monoclinic ordered SbAsSe$_{1.5}$Te$_{1.5}$ (Cm, no. 8), neutral tellurium vacancy (site 2 of 3), 30-atom cell, from the pure elements
functional: PET-OMAD-S+D3(BJ) (machine-learned potential)
defect formation enthalpy ΔH$_{f}$: 1.27 eV

tetragonal TaZrC$_{2}$(110) (P4/mmm, no. 123), 6.9 Å film
functional: PBE
γ$_{surf}$: 1.42 J m⁻²

monoclinic ordered Si$_{1.5}$Ge$_{1.5}$N$_{4}$ (C2, no. 5)
functional: PBEsol
average electronic part of the relative permittivity: 5.193
n$_{avg}$ (long-wavelength limit, mean over directions): 2.279

trigonal InGa$_{5}$N$_{6}$ (P3m1, no. 156), neutral nitrogen vacancy (site 2 of 6), 48-atom cell
functional: PBE
calculated widest DOS gap near the Fermi level E$_{F}$: 1.375 eV
calculated E$_{LUMO}$ − E$_{HOMO}$: 0.000 eV